First-principles data

We ran r2SCAN + spin-orbit coupling on LuTa₇O₁₉ in P-6c2, no. 188 and found that its energy separation of the spin-split valence bands is 0.00 meV and its conduction band spin-splitting energy is 91 meV. We ran r2SCAN on Am2O2Se in P-3m1 and found that its J_s is 1.49 T and its degree of spin polarisation at the Fermi energy is 100 %. When Cs₂Be₂O₃ in P2₁/c, no. 14 is calculated with r2SCAN, the E(VB) − E(VB−1) is 0.00 eV. When MoAs₂S in C2/m, no. 12 is calculated with r2SCAN, the C44 is 52.0 GPa, the C55 is 34.5 GPa, the C66 is 28.9 GPa, the C15 is -1.3 GPa, the C25 is -7.7 GPa and the C35 is -11.3 GPa. When Ba₃Ag₂In₄ in C2/m, no. 12 is calculated with r2SCAN, the CIE L* is 79, the a* (CIELAB colour) is 0.00, the CIELAB yellow-blue coordinate b* is 11 and the C* is 11. We ran r2SCAN on V₅Mo₂Al₂ in P-1, no. 2 and found that its magnitude of e²qQ/h at the Al site is 5.60 MHz and its highest ν_NQR(Al) is 1.55 MHz. We ran HSE06 on yavapaiite-type BaGe(PO4)2 in C2/m and found that its computed band gap is 6.5 eV. We ran r2SCAN on LaYAu₂Ge₂ in P3m1, no. 156 and found that its LSPR quality factor −ε′/ε″ (λ = 633 nm) is 0.13, its absorptance averaged over the solar spectrum in the opaque limit is 45 %, its luminous transmittance of a 10 nm thick film is 22 %, its spectral width of the hyperbolic regime is 0.00 eV and its mean imaginary dielectric constant ε₂ due to interband transitions at wavelengths of 800 to 2500 nm is 17.